According to RPBE//r2SCAN+rVV10, the etch step (*O)2SiF2 + HCl(g) → (*O)SiClF2 + *OH (HCl breaking the Si-O back bond; once the site has reacted with 1 HF) on α-cristobalite SiO2(101) with 4.9 single silanols per nm² (1.63 nm² cell) (remark: not checked against measurements) has an energy of adsorption before the reaction step (negative if bound) of -0.17 eV, a ΔE_rxn (separated reactants → product) of 0.63 eV and a ΔE (separated reactants → product, best site) of 0.22 eV.
According to RPBE//r2SCAN+rVV10, the etch step (*Si)GeH2Cl + HF(g) → *SiH + GeH2ClF(g) (HF breaking the last Ge-Si back bond) on (111)-oriented silicon in which every top surface atom carries one H atom (computational cell spanning 1.15 nm² in the surface plane) (remark: not checked against measurements) has an energy change on adsorption of the intact reactant (negative if bound) of -0.12 eV, a net energy change from isolated reactants to isolated products of -0.35 eV, an adsorbed product complex energy with respect to the isolated reactants of -0.26 eV and a desorption energy of the gas-phase product of -0.09 eV.